According to GGA-PBE, HfVSi2Ge2 (F222) (remark: doubtful: it includes the strain energy of another functional's geometry) has an E_mix (ref. VSiGe and HfSiGe, both F222) of 54.29 meV/atom.